Simulation summary

1. Ga8As3Sb5 [Amm2], Te_Sb center (site 3 of 4), substituted fraction x = 1/10: optB86b-vdW (remark: doubtful: it includes the strain energy of another functional's geometry) substitutional energy 0.04 eV
2. Hf2Ta2CN3 [P-3m1], V substituting for Ta, 1 in 8: DFT-HSE06 substitutional energy 0.71 eV
3. Sr5Bi2O2 [P4/mmm], Cl_O center, substituted fraction x = 1/8: BLYP (remark: doubtful: it includes the strain energy of another functional's geometry) substitutional energy 2.22 eV
4. La3Al2O7 [I4/mmm], Pb substituting for Al, 1 in 8: r2SCAN+rVV10 substitutional energy 7.69 eV
5. beta1-Cu3Al [Fm-3m], Ir substituting for Al, 1 in 8: vdW-DF3-opt1 (remark: doubtful: it includes the strain energy of another functional's geometry) substitutional energy 1.22 eV
6. Rh3GeBi2 [Cm], Cd_Bi center, substituted fraction x = 1/12: DFT-r2SCAN substitutional energy 0.38 eV
7. cubic TaC, Y_Ta center, substituted fraction x = 1/16: DFT (LDA) (remark: doubtful: it includes the strain energy of another functional's geometry) substitutional energy 0.92 eV
8. Ti3Co2Pd2As4 [Pm], Ir_Pd center (10-fold site), substituted fraction x = 1/6: DFT-r2SCAN substitutional energy 0.50 eV
9. Ga8P5As3 [P3m1], Ge substituting for Ga (site 2 of 8), 1 in 24: DFT-r2SCAN substitutional energy 1.81 eV
10. Ta2Ru3Co3 [P4mm], Ni_Co center (next to 4 Co, 4 Ru and 4 Ta), substituted fraction x = 1/12: DFT-HSE06 substitutional energy -0.93 eV
11. GaAl2AsSb2 [I-4m2], Sn_Ga center, substituted fraction x = 1/5: SCAN+rVV10 (remark: doubtful: it includes the strain energy of another functional's geometry) substitutional energy 1.27 eV
12. D019 Ti3Sn [P63/mmc], Au_Sn center, substituted fraction x = 1/6: DFT-r2SCAN substitutional energy 0.37 eV